Calculated properties

initially bare α-quartz SiO2(0001), closed by siloxane bridges, then modified (added HF: 0.7 per nm²), recoil ejection of F from the surface, outward normal impulse on an outermost fluorine atom bound to 1 surface silicon atom, recoil energy 8.162 eV, one trajectory in a 1.44 nm² simulation cell at 0 K
functional: r2SCAN molecular dynamics
displacement of F along the outward surface normal after 6.22 fs: 0.53 Å
displacement of F along the outward surface normal after 13.91 fs: 1.06 Å
displacement of F along the outward surface normal after 22.9 fs: 1.53 Å
displacement of F along the outward surface normal after 34.9 fs: 2.01 Å
displacement of F along the outward surface normal after 51.4 fs: 2.53 Å

otherwise clean GaN(10-10), band of the bend of NH bonded to three Ga (2 modes per cell) at the reacting site before the step H* + H* → H2(g) (at two bonded surface atoms (Ga-H and N-H)), cell covering 1.3 square nanometres
functional: GGA-PBEsol
harmonic vibrational frequency (intensity-weighted average): 921 cm^-1

Co→Ir substitution (Co in place of Ir) at the Σ3 (112)[1-10] symmetric tilt GB in CsCl-structure IrAl, 1 solute atom per 0.88 nm²
functional: RPBE
remark: not checked against measurements
E_seg at the most stable segregation site, relative to a substitutional site in bulk IrAl (negative if bound): -0.01 eV

atomic H on the Co/Si-terminated CoSi(100) surface, the most weakly bound atom of an adsorbed layer of 10.3 H atoms/nm² (8 per cell), with the others left on the surface, most stable site
functional: rev-vdW-DF2
remark: metastable, as a structure with two adatoms bonded lies lower
height of H relative to the top atomic plane of the clean surface: 1.32 Å
shortest H–Co distance: 1.49 Å
distance between H and its nearest H neighbour: 1.89 Å
nearest-neighbor H–H distance between this atom and the rest of the layer: 1.89 Å
net Bader charge of H: -0.12 e

non-crystalline Al2O3 carrying 7.2 fluorine atoms per nm² of surface, surface O atom (bonded to 2 Al, and to Hf of the adsorbate; 2.1 Å below the adsorbate-free surface's top heavy atom) beside intact adsorbed HfCl4, adsorbate coverage of 0.90 per nm²
functional: r2SCAN ΔSCF on r2SCAN+rVV10 geometries
remark: its lab check passed, but had no case like this; one small patch, and a learned potential made the glass; the surface is metastable, as it has a lower form; at best metastable, as a reacted form is lower
O 1s BE (vs. E_vac of the adsorbate-free surface, one-point calibration to experiment): 537.54 eV
O 1s relative binding energy (substrate line set to zero): -0.18 eV
O 1s initial-state shift vs. the substrate line: -0.08 eV
final-state contribution to the O 1s core-level shift relative to the substrate peak: -0.10 eV

amorphous Ga-Zn-O with Ga:Zn = 2:1, O atom (neighbours Ga at 1.84 Å (which has 4 O), Ga at 1.86 Å (3 O), Zn at 1.95 Å (4 O); 3.28 Å from the defect) at an O vacancy (charge +1; the missing O was bonded to 2 Ga and 1 Zn; nearest metals Ga at 1.9 Å, Zn at 2.0 Å, Ga at 2.2 Å, Ga at 3.2 Å and Ga at 3.5 Å)
functional: LAK on r2SCAN geometries
remark: not checked against measurements; a learned potential made the glass; this form is never the stable one in HSE06
¹⁷O a_iso: -47.7 MHz
principal value of A(¹⁷O) with the smallest magnitude: -38.9 MHz
principal ¹⁷O HFCC (middle in magnitude): -38.9 MHz
¹⁷O HFC tensor principal value of greatest magnitude: -65.4 MHz

thermal ALD of Al3Ta on Al-terminated Al3Ta(110) from TaI5, then Al(C2H5)3, doses: 10 Pa for 2 s then 100 Pa for 10 s, with 5 s purges
functional: a mean-field microkinetic model on r2SCAN+rVV10//rev-vdW-DF2 (worse than guessing on published processes)
remark: this model missed its lab check; growth from the precursor alone may be false; the cycles deposit an excess of the co-reactant's metal, off the film's composition; the amount may depend on the film's assumed reach; the co-reactant alone keeps depositing its own metal
net growth per cycle of aluminum at a deposition temperature of 400 °C: 9200 atoms/nm²
net growth per cycle of tantalum at a deposition temperature of 400 °C: 4.0 atoms/nm²

wz-GaN with a cation-site Sc concentration of 37.5%, fully relaxed, one Ga30Sc18N48 SQS, uniform switching through the layered hexagonal (P6_3/mmc) structure
functional: LDA
remark: the same calculation in r2SCAN+rVV10 missed its lab check; real films switch at far lower fields
forward intrinsic coercive field (maximum-slope estimate from the switching path): 14.3 MV/cm
homogeneous-switching coercive field from the path's steepest slope, backward: 14.3 MV/cm

SiH2OH(a) → SiHOH(a) + H(a) on the (110) face of CsCl-prototype RuSi terminated by both Ru and Si
functional: RPBE//rev-vdW-DF2
activation barrier relative to the adsorbed reactant: 0.56 eV

Si(100)-(2×1) with two H per dimer, one on each dimer atom, reaction Si-H* + Ru(PhEt)(Et-chd) → Si-Ru(PhEt)(Et-chd·H)* (Ru(PhEt)(Et-chd) = (1-ethyl-1,4-cyclohexadiene)(ethylbenzene)ruthenium), 1.18 nm² slab cell, gas phase at 10 Pa
functional: transition-state theory on HSE06-D3(BJ)//r2SCAN+rVV10
remark: r2SCAN+rVV10 missed its lab check on sticking probabilities; a lower path may exist; crowded by its periodic images; the product can fall back, so it assumes a further step that takes 1 s; with estimated vibrations
common logarithm of the net per-site reaction rate in s⁻¹ at 150 °C, competition from other reactions ignored: -11.3
common logarithm of the net per-site reaction rate in s⁻¹ at 250 °C, competition from other reactions ignored: -9.9
common logarithm of the net per-site reaction rate in s⁻¹ at 350 °C, competition from other reactions ignored: -9.2
common logarithm of the net per-site reaction rate in s⁻¹ at 450 °C, competition from other reactions ignored: -10.0

BN [No. 216], C_N–H_i complex, charge 0, atom: C with 1 H at 1.07 Å and 4 B at 1.56 to 1.69 Å, part of the defect
functional: r2SCAN ΔSCF
remark: such values missed their lab check
C 1s core-level binding energy shift relative to substitutional C on the N site in charge state -1: 2.84 eV
initial-state contribution to the C 1s core-level shift relative to substitutional C on the N site in charge state -1: 2.92 eV
C 1s XPS shift due to final-state effects (referenced to carbon substituting for nitrogen in the -1 charge state): -0.08 eV

Sr4Bi3 [No. 220], geometry optimized at the r²SCAN level
functional: r2SCAN with spin–orbit coupling + Boltzmann transport with a constant mean free path
remark: the same calculation in r2SCAN missed its lab check; without dispersion, so weakly bound layers or chains may lie too far apart
apparent carrier density 1/(e·abs(⟨RH⟩)) at 295 K: 0.473 ×10²² cm⁻³
Hall mobility at 295 K normalized to a 1 nm mean free path: 1.76 cm² V⁻¹ s⁻¹

Ru(0001) (clean surface), reaction [C4H9S]* + Ru(tmm)(CO)3 → [C4H9S]Ru(tmm)(CO)2* + CO (Ru(tmm)(CO)3 = tricarbonyl(trimethylenemethane)ruthenium) at a full inhibitor layer of butanethiol (bound by BuSH → C4H9S* + ½ H2; 5.7 per nm²), less one molecule per cell,, 1.57 nm² slab cell, gas phase at 10 Pa
functional: transition-state theory on optB88-vdW//r2SCAN+rVV10
remark: not checked against measurements; from a constrained structure, not a true saddle; the true top may be higher; with estimated vibrations
lg(k/s⁻¹) for the reaction starting from the adsorbed state, 250 °C: -6.0

HfO2 [Pca21], Cr on Hf's site
functional: r²SCAN
Bader charge of the Cr atom in charge state +2: 2.28 e
Bader charge of the Cr atom in charge state +1: 2.19 e
Bader charge of the Cr atom in charge state 0: 2.07 e
Bader charge of the Cr atom in charge state -1: 1.88 e
Bader charge of the Cr atom in charge state -2: 1.50 e
Bader charge of the Cr atom in charge state -4: 0.86 e

the gas-phase reaction HfCpCl3 + Si(NH2)(OSiH3)3 → Hf(NH2)Cl3 + Si(OSiH3)3(cyclo[CHCHCHCHCH]), second reactant: a molecular model of an amino group on oxide; surface modeled: silicon oxynitride
functional: transition-state theory with Eckart tunneling on ωB97M-V//ωB97X-D3(BJ)
remark: not checked against measurements; another of the model's groups binds in the highest saddle, which may lie too low
log10(k∞/cm³ molecule⁻¹ s⁻¹) at 100 °C: -33.6
log10(k∞/cm³ molecule⁻¹ s⁻¹) at 200 °C: -30.5
log10(k∞/cm³ molecule⁻¹ s⁻¹) at 300 °C: -28.4
log10(k∞/cm³ molecule⁻¹ s⁻¹) at 400 °C: -26.9

non-crystalline In–Ga–Zn oxide with [In]:[Ga]:[Zn] = 10:1:1, In atom (bonded to 5 O; 3.52 Å from the defect) (the higher in coupling of 2 such) at an O vacancy holding two H (charge 0; as two H on metals; the missing O was bonded to 2 In, 1 Ga and 1 Zn; nearest metals Ga at 2.2 Å, Zn at 2.2 Å, In at 2.2 Å, In at 2.3 Å and In at 3.6 Å)
functional: r²SCAN
remark: such values missed their lab check, which had only other elements; a learned potential made the glass; the sign means little, as η is near 1
indium-115 quadrupolar coupling C_Q: 149 MHz
asymmetry ηQ of the quadrupole coupling tensor: 0.96